Simulation summary

optB88-vdW on rev-vdW-DF2 geometries gives an ordered monolayer of the phosphonic acid C11H25O3P (R-PO(OH)2 → RPO3H* + ½ H2, R = undecyl) on bare Pt(111) surface (remark: not checked against measurements; a small difference, which magnifies errors; at one density or more, includes a rearrangement of the surface) a reaction energy per added molecule (on going from 4.28 to 5.00 per nm², negative if favourable) of -2.5 eV.
HSE06 ΔSCF on r2SCAN+rVV10 geometries predicts that a surface Zr atom (bonded to 6 O, and to N of the adsorbate; 0.9 Å below the adsorbate-free surface's top heavy atom; one of 2 alike) beside intact adsorbed Ti(NMe2)4 on bare monoclinic ZrO2(-111) (coverage 0.75 per nm²) (remark: its lab check passed, but had no case like this; less sure for a transition metal in a compound) has a core-level Zr 3d5/2 binding-energy shift (relative to the substrate's own line) of -0.32 eV.
r2SCAN predicts that the oxygen vacancy with an added fluorine atom near the interface of Al2SiO5 deposited on GaN(0001) (a-Al2SiO5/GaN(0001) Ga-face, interface 1, 0.8 Å into the a-Al2SiO5) (remark: one site in one model; a lower structure may be missing; not checked against measurements) has a passivation reaction energy (negative if exothermic) exchanging atoms with F2 molecules (Fermi level at mid-gap of GaN) of -4.81 eV and a passivation reaction energy (negative if exothermic) from HF, releasing 1/2 H2 (Fermi level at mid-gap of GaN) of -1.99 eV.
LC-ωPBE-D3(BJ)/SMD//B3LYP-D4 predicts that the aqueous cleavage of the Si-N bond of Si(OH)3-NHSiH3 (a cluster model of silicon nitride) by HF2⁻ (no further explicit waters, etchant at 1 mol/L, associative path) (remark: this method missed its lab check; the change with temperature is unreliable; with so few waters the barrier may be far off; ωB97M-V's Si-N barriers are far below those from measured etch rates) has a log10 of the Eyring rate per bond in s⁻¹ (80 °C, 1 mol/L of etchant) of 5.4.
PBEsol on HSE06 geometries predicts that the Mg_Ga-Mg_Ga associate in beta-Ga2O3 (#12) (charge 0, spin 1, on the Ga site with 4 O at a mean 1.84 Å and the Ga site with 6 O at a mean 2.00 Å, about C1 symmetry, nucleus: Ga with 4 O at 1.81 to 1.90 Å, 4.82 Å from the atom with the most spin) has a quadrupole coupling eQVzz/h of ⁶⁹Ga of 23.7 MHz and a net spin on the atom (in its Voronoi cell) of -0.003 electrons.
CCSD(T)//ωB97X-D3(BJ) predicts that the gas-phase dissociative ionization e⁻ + Sc(vinyl)3 → Sc(vinyl)2⁺ + C2H3 + 2 e⁻ (remark: not checked against measurements) has a thermochemical threshold energy at 0 K of 9.32 eV.
r2SCAN+rVV10 predicts that B2H6 on GaN(0001) with the top Ga atoms 75% OH- and 25% H2O-covered (adsorbed as the whole molecule, 0.95 per square nanometre) (remark: the slab has an unscreened polarization field; the surface is metastable, as it has a lower form; at best metastable, as a reacted form is lower in r2SCAN+rVV10) has a net Bader charge on the adsorbate of 0.00 e and a vacuum level shift on adsorption of 0.02 eV.
LC-ωPBE-D3(BJ)/SMD//B3LYP-D4 predicts that the Si-N hydrolysis step in acidic wet etching of SiCN (modeled by the SiF3-NHSi(CH3)3 cluster) with aqueous H3O⁺ (3 additional explicit H₂O, etchant at 1 mol L⁻¹, associative reaction path) (remark: this method missed its lab check; probably too high, as the hydronium must stay beside the bond; ωB97M-V's Si-N barriers are far below those from measured etch rates) has a Gibbs energy barrier at 25 °C (largest rise from the reactants or any minimum reached first, even off the path) of 59.7 kJ/mol and a log10 of the Eyring rate per bond in s⁻¹ (25 °C, 1 mol/L of etchant) of 2.3.
PBEsol on r2SCAN geometries predicts that Cr_i in N3Nb4 (#139) (remark: not checked against measurements) has a solution energy (against bulk Cr) of 4.89 eV.
r2SCAN predicts that a Ga atom (bonded to 4 O at 1.79 to 1.96 Å) in amorphous gallium zinc oxide with an atomic Ga:Zn ratio of 1:1 (defect-free quenched configuration #3) (remark: such values missed their lab check; a learned potential made the glass) has a quadrupole coupling C_Q of ⁷¹Ga of 22.9 MHz and a field-gradient asymmetry η of 0.82.
RPBE gives O_i in Ni2Si (#62) (remark: not checked against measurements) a formation energy relative to that of O's most stable site (extreme Ni-rich limit, where a native defect costs no energy) of 0.31 eV.
HSE06 gives C on N's site next to S on N's site in BN (F-43m) (charge +1, spin 1/2, about Cs symmetry, nucleus: S with 4 B at 1.79 to 1.81 Å, part of the defect, 2.5 Å from the atom with the most spin) (remark: the isotropic part lacks core polarization) a principal ³³S hyperfine value (smallest in size) of 16.2 MHz, a principal ³³S hyperfine value (middle in size) of 17.4 MHz and a principal ³³S hyperfine value (largest in size) of 54.9 MHz.
harmonic transition-state theory on rev-vdW-DF2 gives the elementary step *NO → *N + *O on Rh(100) (remark: this method missed its lab check on barriers) a log10 of the forward rate constant in s⁻¹ (200 °C) of 7.5, a log10 of the forward rate constant in s⁻¹ (300 °C) of 8.3, a log10 of the forward rate constant in s⁻¹ (400 °C) of 8.9 and a log10 of the backward rate constant in s⁻¹ (300 °C, per site at unit coverages) of -0.6.
PBEsol gives a 3-atom Pt cluster on the hydroxylated m-HfO2 (-111) surface, with terminal and bridging OH coverages of 2.3 and 2.3 nm⁻² (putative global minimum, unreacted with the surface) (remark: the same calculation in r2SCAN+rVV10 missed its lab check) a binding energy per atom against isolated adatoms (positive if bound) of 0.13 eV and an energy per atom relative to the bulk metal of 2.13 eV.
r2SCAN gives an O atom (bonded to 1 In and 3 Zn; to 1 In and 2 Zn without the defect; 3.93 Å from the defect) at interstitial H (charge +1; as a hydroxyl; nearest metals Zn at 2.2 Å, In at 2.5 Å, Zn at 2.5 Å, In at 2.5 Å and In at 2.6 Å) in amorphous multicomponent oxide with In, Ga and Zn cations in a mole ratio of 5:1:6 (remark: not checked against measurements; a learned potential made the glass; without the cell's charged background, about 0.2 eV higher per unit of positive charge; with the core hole its sign may differ) an initial-state O 1s binding-energy shift (relative to its element's mean in the defect-free film) of -0.09 eV and an initial-state O 1s binding-energy shift (relative to the same atom without the defect) of 0.33 eV.
HSE06 on r2SCAN geometries gives an O atom (neighbours Ga at 1.83 Å (which has 3 O), Ga at 1.88 Å (5 O), Zn at 2.01 Å (4 O); 2.88 Å from the defect) at an O vacancy holding one H (charge 0; as H on metal; the missing O was bonded to 3 Ga; nearest metals Ga at 1.7 Å, Ga at 1.9 Å, Ga at 2.3 Å, Zn at 3.4 Å and Zn at 3.7 Å) in amorphous gallium zinc oxide with an atomic Ga:Zn ratio of 1:2 (remark: not checked against measurements; a learned potential made the glass; it may ionize in a larger cell; this form is never the stable one in HSE06) an isotropic ¹⁷O hyperfine coupling of -96.0 MHz, a principal ¹⁷O hyperfine value (smallest in size) of -88.0 MHz, a principal ¹⁷O hyperfine value (middle in size) of -88.0 MHz and a principal ¹⁷O hyperfine value (largest in size) of -111 MHz.
ωB97M-V/C-PCM//B3LYP-D4 gives the aqueous reaction H15FSi10 (SMILES F[SiH]1[SiH]2[SiH2][SiH]3[SiH2][SiH]([SiH2]2)[SiH2][SiH]1[SiH2]3) + NH2OH → H18FNOSi10 (SMILES NO[SiH](F)[SiH]1[SiH2][SiH]2[SiH2][SiH2][SiH2][SiH]([SiH2]2)[SiH2]1) (1 M undissociated species in pure water, implicit solvent only) (remark: checked against only a few measurements) a Gibbs energy of reaction at 25 °C of -55.7 kJ/mol.
r2SCAN on r2SCAN+rVV10 geometries gives an I atom (in a molecule with no bond to the surface; bonded to Hf; one of 4 alike) of intact adsorbed HfI4 on Ru(0001) with 1 ML of H in fcc sites (adsorbed at a surface density of 0.99 × 10¹⁴ per cm²) a Bader charge of I (ground state) of -0.47 e.
RPBE ΔSCF on r2SCAN+rVV10 geometries gives a surface Co atom (bonded to 9 Co, and to B of the adsorbate; level with the adsorbate-free surface's top heavy atom) beside the adsorbed product of the step B2H6 → H* + B2H5* (B2H6 dissociates at its B-H bond) on clean Co(0001) surface (adsorbed at a surface density of 1.19 × 10¹⁴ per cm²) (remark: its lab check passed, but had no case like this; the product may have lower forms; about the mean of a spin-split line) a core-level Co 2p3/2 binding-energy shift (relative to the substrate's own line) of -0.09 eV.
r2SCAN+rVV10//rev-vdW-DF2 predicts that the elementary step CH2CHCH* → CH2CH* + CH* on TiN(100) with mixed N/Ti termination (remark: the same calculation in rev-vdW-DF2 missed its lab check) has an activation barrier from the adsorbed reactant of 1.91 eV.
r2SCAN gives an O atom (bonded to 1 In and 2 Ga; 2.87 Å from the defect) at an O vacancy holding two H (charge 0; as two H on metals; the missing O was bonded to 1 In and 2 Ga; nearest metals Ga at 1.9 Å, Ga at 2.0 Å, In at 2.5 Å, In at 3.1 Å and In at 3.3 Å) in amorphous indium gallium oxide with an atomic In:Ga ratio of 2:1 (remark: not checked against measurements; a learned potential made the glass; with the core hole its sign may differ) an initial-state O 1s binding-energy shift (relative to its element's mean in the defect-free film) of -0.01 eV and an initial-state O 1s binding-energy shift (relative to the same atom without the defect) of 0.26 eV.
HSE06 on r2SCAN geometries predicts that an O atom (bonded to 2 In and 2 Ga at 1.86 to 2.48 Å) in amorphous In-Ga oxide (In:Ga = 1:1) (defect-free, quenched sample 5) (remark: such values missed their lab check; a learned potential made the glass) has a quadrupole coupling C_Q of ¹⁷O of -3.33 MHz.
ωB97M-V/SMD//B3LYP-D4 with 12 explicit outer waters predicts that [TeO2(C6H4O2)(OH)2]²⁻ in aqueous solution (octahedral, singlet, ligand bound by 2 phenolic O; ligand, in any protonation state: catecholate) has a total intrinsic atomic orbital charge on the outer waters of -0.52 e.
r2SCAN ΔSCF on HSE06 geometries predicts that a Ge atom (bonded to 1 F at 1.73 Å, 2 O at 1.75 Å and 1 Ge at 2.43 Å; bonded to the added F; 0.9 Å into the amorphous GeO2 from the interface) at a Ge dangling bond (backed by two O and one Ge) with added F (charge 0; 1.7 Å into the amorphous GeO2 from the interface) in a stack of model 2 of the GeO2/Ge(001) interface (remark: atoms' shifts narrowly missed their lab check; one small model of the interface; includes this model's interface dipole) has a core-level Ge 2p binding-energy shift (relative to the mean line inside the Ge without the defect) of 1.25 eV.
optB86b-vdW gives a bilayer of BiTeCl (Cl-Bi-Te from the bottom) on BiTeCl (Te-Bi-Cl from the bottom) in AbC BcA stacking (stacking listed bottom to top, anions in uppercase) (remark: not checked against measurements) an interlayer shear mode of rigid layers of 15.2 cm-1 and an interlayer breathing mode of rigid layers of 23.6 cm-1.
harmonic transition-state theory on rev-vdW-DF2 predicts that the reaction Hf(HF)NF3* → HfNF3* + HF* on Hf/N-terminated HfN(100) (remark: this method missed its lab check on barriers; freeing the products takes more than this barrier; a reactant or product has no intact minimum) has a log10 of the forward rate constant in s⁻¹ (200 °C) of 7.9, a log10 of the forward rate constant in s⁻¹ (300 °C) of 8.8 and a log10 of the forward rate constant in s⁻¹ (400 °C) of 9.4.
rev-vdW-DF2 gives an ordered monolayer of the phosphonic acid C11H25O4P (R-PO(OH)2 → RPO3H* + ½ H2, R = 11-hydroxyundecyl) on bare Ta(110) (5.21 molecules per nm², 2 per cell) (remark: not checked against measurements) a reaction energy per molecule (from the uncoated surface and the gas, negative if favourable) of -3.82 eV, a reaction energy per area (from the uncoated surface and the gas, negative if favourable) of -19.9 eV/nm² and a work function of the uncoated surface of 5.02 eV.
HSE06 on r2SCAN geometries predicts that an In atom (bonded to 5 O at 2.04 to 2.18 Å) in amorphous In-Zn oxide (In:Zn = 5:1) (defect-free, quenched sample 3) (remark: such values missed their lab check, which had only other elements; a learned potential made the glass) has a quadrupole coupling C_Q of ¹¹⁵In of 117 MHz.
DD-PBE0 on HSE06 geometries predicts that the Ag_Zn-N_O associate in OZn (charge +3, spin 1/2, about Cs symmetry, nucleus: N with 1 O at 1.23 Å and 1 Ag at 2.04 Å, part of the defect and with the most spin) has an isotropic ¹⁴N hyperfine coupling a of 17.6 MHz, an axial ¹⁴N hyperfine coupling b (A∥ = a + 2b) of 36.1 MHz, a quadrupole coupling eQVzz/h of ¹⁴N of 4.05 MHz and a net spin on the atom (in its Voronoi cell) of 0.800 electrons.
r2SCAN+rVV10 predicts that the etch step (*Ge)GeCl3 + *Si-Cl → *Ge-*Si + GeCl4(g), where the two that stay were already bonded before the step (GeCl4 leaving, with a neighbour's Cl; once the site has reacted with 2 HCl) on Si0.5Ge0.5(100)-(2×1), with one Cl on each dimer atom (at the Ge that starts bonded to Cl at 2.15, Cl at 2.15, Cl at 2.16 and Ge at 2.49 Å, whose 2.49 Å bond breaks, 1.22 nm² cell) (remark: this method missed its lab check on barriers; includes the strain of a crowded layer; one random arrangement of the alloy) has an activation barrier of 1.61 eV.
r2SCAN+rVV10 gives the band of the O-H stretch of hydrogen-bonded OH bonded to Ru and Si (one mode per cell) at the reacting site before the step O-H* + O-Ru(EtCp)* → (O)2Ru* + EtCpH (earlier: Ru(EtCp)(dmpd) binds at O-H and loses dmpd as Hdmpd; dmpd = 2,4-dimethylpentadienyl) on a-SiO2 terminated by OH at an areal density of 4.1 nm⁻² (computational cell 1.5 nm² in area) (remark: one small patch, and a learned potential made the glass) a mean length of the stretching bonds of 0.979 Å, a Cartesian force constant between the bond's two atoms (along the bond) of 40.8 eV/Å² and a hydrogen-bond length from H to O of 1.76 Å.
LAK on r2SCAN geometries gives an O atom (neighbours Ga at 1.85 Å (which has 4 O), Ga at 1.87 Å (4 O), Zn at 1.89 Å (4 O); 3.71 Å from the defect) at an O vacancy (charge 0; the missing O was bonded to 2 Ga and 1 Zn; nearest metals Zn at 1.5 Å, Ga at 1.8 Å, Ga at 2.1 Å, Zn at 3.1 Å and Zn at 3.3 Å) in amorphous multicomponent oxide with In, Ga and Zn cations in a mole ratio of 1:1:2 (remark: such values missed their lab check; a learned potential made the glass; includes a lasting rearrangement of the glass) a quadrupole coupling C_Q of ¹⁷O of 3.97 MHz and a field-gradient asymmetry η of 0.48.